First-principles data

| crystal | symmetry | case | theory | result |
|---|---|---|---|---|
| PbBe2Ge2 | P4/nmm | +3% uniaxial strain along [100] | PBEsol | ΔE vs. the undeformed cell 2.223 meV/atom; axial stress under uniaxial loading (tensile positive) 1.122 GPa |
| Al2PAs | Cm | +1% uniaxial strain along [100] | MACE-MPA-0+D3(BJ) (machine-learned potential) | ΔE vs. the undeformed cell 0.893 meV/atom; axial stress under uniaxial loading (tensile positive) 1.341 GPa |
| Bi2TeSe | P3m1 | -1.5% uniaxial strain along [1-100] | PET-MAD-S 1.6+D3(BJ) (machine-learned potential) | ΔE vs. the undeformed cell 0.930 meV/atom; axial stress under uniaxial loading (tensile positive) -0.608 GPa |
| KLiBi2O6 | R32 | -3% uniaxial strain along [1-100] | LDA | ΔE vs. the undeformed cell -13.27 meV/atom; axial stress under uniaxial loading (tensile positive) -5.206 GPa |
| Si4GeSn3 | P2 | +1.5% shear strain between [001] and [010] | GFN1-xTB (tight binding) | ΔE vs. the undeformed cell 0.259 meV/atom; tangential stress 0.244 GPa |
| PbSnSeTe | P4/mmm | +2% uniaxial strain along [110] | PET-OMat-S (machine-learned potential) | ΔE vs. the undeformed cell 3.656 meV/atom; axial stress under uniaxial loading (tensile positive) 1.769 GPa |
| Cs2CuNbSe4 | Fddd | +4.5% uniaxial strain along [001] | PET-OMat-S (machine-learned potential) | ΔE vs. the undeformed cell 3.199 meV/atom; axial stress under uniaxial loading (tensile positive) 0.619 GPa |
| Cd3SSe2 | Cm | -1.5% uniaxial strain along [001], other dimensions held | Stillinger-Weber (force field) | ΔE vs. the undeformed cell 2.063 meV/atom; axial stress under uniaxial loading (tensile positive) -1.661 GPa |